Simulation summary

1. K2BaGa4Si8Te24 (space group P422): r2SCAN+rVV10 shear modulus μ 10 GPa, modulus of elasticity in tension 24 GPa
2. MgGa2SiN4 (space group Pmn21): r²SCAN shear modulus μ 113 GPa, modulus of elasticity in tension 283 GPa
3. Re2B2C (space group P6_3/mmc): r²SCAN shear modulus μ 284 GPa, modulus of elasticity in tension 685 GPa
4. Ca3Sc4O9 (space group C2/m): GGA-PBEsol shear modulus μ 80 GPa, modulus of elasticity in tension 204 GPa
5. Sc6Hf4C8Bi (space group P2/m): r²SCAN shear modulus μ 64 GPa, modulus of elasticity in tension 163 GPa
6. Al3C (space group R-3m): r2SCAN+rVV10 shear modulus μ 74 GPa, modulus of elasticity in tension 184 GPa
7. InN (indium mononitride): r2SCAN+rVV10 shear modulus μ 56 GPa, modulus of elasticity in tension 148 GPa
8. Sc6V24C25 (space group C2/m): r²SCAN shear modulus μ 164 GPa, modulus of elasticity in tension 392 GPa
9. WSi2O6 (space group Pbcn): r2SCAN+U shear modulus μ 60 GPa, modulus of elasticity in tension 156 GPa
10. PbGe4O10 (space group Pnnm): r2SCAN+rVV10 shear modulus μ 119 GPa, modulus of elasticity in tension 303 GPa
11. ZrTiN2 (space group P4/mmm): r²SCAN shear modulus μ 172 GPa, modulus of elasticity in tension 427 GPa
12. SrAl2O4 (strontium monoaluminate) (space group P2_1): r2SCAN+rVV10 shear modulus μ 49 GPa, modulus of elasticity in tension 124 GPa
13. IrBe (space group P-6m2): r²SCAN shear modulus μ 133 GPa, modulus of elasticity in tension 340 GPa
14. LiCuTe (space group F-43m): r2SCAN+rVV10 shear modulus μ 36 GPa, modulus of elasticity in tension 89 GPa
15. AcPt3 (space group Pm-3m): r²SCAN shear modulus μ 41 GPa, modulus of elasticity in tension 113 GPa
16. TiW2C2 (space group R-3m): r²SCAN shear modulus μ 154 GPa, modulus of elasticity in tension 396 GPa
17. PdSe (palladium monoselenide) (space group P4_2/mmc): r²SCAN shear modulus μ 14 GPa, modulus of elasticity in tension 39 GPa
18. CsB4O6 (space group P2_1/c): r²SCAN shear modulus μ 14 GPa, modulus of elasticity in tension 37 GPa
19. Mg2Zn3As2Te2 (space group P-42_1m): r2SCAN+rVV10 shear modulus μ 20 GPa, modulus of elasticity in tension 52 GPa
20. Li2Sn3O7 (space group C2): r2SCAN+rVV10 shear modulus μ 67 GPa, modulus of elasticity in tension 171 GPa
21. Mg4Ag11Be (space group Amm2): r²SCAN shear modulus μ 29 GPa, modulus of elasticity in tension 79 GPa
22. GeSi13C14 (space group P3): r2SCAN+rVV10 shear modulus μ 198 GPa, modulus of elasticity in tension 460 GPa
23. Mg17Si12 (space group I-43m): r²SCAN shear modulus μ 7 GPa, modulus of elasticity in tension 20 GPa
24. La2MgTiO6 (space group P21/c): r²SCAN shear modulus μ 91 GPa, modulus of elasticity in tension 229 GPa